Calculated properties

With binary-encounter-Bethe (BEB) theory on G0W0 levels//ωB97X-D3(BJ), we obtain for gaseous MnCp(CO)(N2) (name: carbonyl(cyclopentadienyl)(dinitrogen)manganese) (remark: not checked against measurements; a ground state's spin is unsure) a total electron-impact ionization cross section at 8 eV of 0.214 Å², a total electron-impact ionization cross section at 10 eV of 0.960 Å², a total electron-impact ionization cross section at 12 eV of 1.98 Å², a total electron-impact ionization cross section at 15 eV of 3.80 Å², a total electron-impact ionization cross section at 20 eV of 7.99 Å² and a total electron-impact ionization cross section at 30 eV of 14.7 Å².

Calculations on Hf interface diffusion at the Ru(0001) ∥ TiN(111) CSL interface (Ti termination) (coincidence-site match of 16:13 surface cells, θ = 13.9°, TiN strain 0.3%, 0.3%) with PBEsol (remark: the same calculation in r2SCAN missed its lab check; an idealized interface) yield an energy of the substitutional Hf above the most stable state of Hf there of 0.00 eV and an energy of the pair of substitutional Hf and a vacancy on Ru sites above the most stable state of Hf there of 1.49 eV.

Calculations on layered hexagonal (held flat) Al0.75Sc0.25N with Zr on 6.25% of the cation sites and compensating vacancies on 2.08% of the cation sites (clamped to the wurtzite phase's (0001) plane at -3% biaxial strain, one quasi-random Al32Sc12Zr3N48 cell) with r2SCAN+rVV10 (remark: the same calculation in HSE06 missed its lab check) yield a calculated band gap (counting any defect levels) of 2.14 eV.

With DD-PBE0 on HSE06 geometries, we obtain for the Sn_Si–Se_Si complex in silicon (charge +1, spin 1/2, about C3v symmetry, nucleus: Si with 4 Si at 2.35 to 2.36 Å, 3.87 Å from the atom with the most spin, mean of 3 alike) (remark: probably depends on the cell's size; the isotropic part lacks core polarization) an isotropic ²⁹Si hyperfine coupling a of -6.99 MHz and an axial ²⁹Si hyperfine coupling b (A∥ = a + 2b) of -0.57 MHz.

With HISS, we obtain for the H_i–C_O complex in HZO [Pc] (O position, neighbour shell 1 Hf + 2 Zr averaging 2.11 Å, spin moment 0 μB at q = +3, 1 μB at q = +2, metastable at q = +2) (remark: it has rearranged away from the named sites; one charge is never the lowest (negative U); such values missed their lab check) a vertical emission energy if radiative (electron capture at charge +3) of 0.35 eV and a vertical photoionization energy (electron release from charge +2) of 5.75 eV.

Calculations on oxygen interstitial in melt-quenched amorphous InGaZnO4 (3 K/ps) (at a site where it rests at charge 0 as a peroxide ion, with O bonded to Ga at 2.01 Å, In at 2.19 Å, In at 2.30 Å, and O bonded to Zn at 1.96 Å, In at 2.42 Å, Fermi level at the conduction band minimum, against ½O2) with HISS (remark: a learned potential made the glass; not checked against measurements, and a related check on crystals missed; a single hole may be bound too weakly; one site in one model) yield a formation energy (charge -1) of 0.00 eV.

Calculations on adsorbed SiH2Cl2 on clean GaSb(110) (adsorbed without dissociation, 0.63/nm²) with r2SCAN+rVV10 (remark: at best metastable, as a reacted form is lower in r2SCAN+rVV10) yield a net Bader charge on the adsorbate of -0.05 e and a vacuum level shift on adsorption of -0.10 eV.

With LAK on r2SCAN geometries, we obtain for an O atom (bonded to 3 In; to 4 In without the defect; 3.68 Å from the defect) at interstitial H (charge -1; as H on metal; nearest metals In at 1.8 Å, In at 2.0 Å, In at 3.1 Å, In at 3.2 Å and In at 3.2 Å) in glassy In2O3 (remark: such values missed their lab check; a learned potential made the glass; usually not the lowest form at this charge) a quadrupole coupling C_Q of ¹⁷O of 3.12 MHz.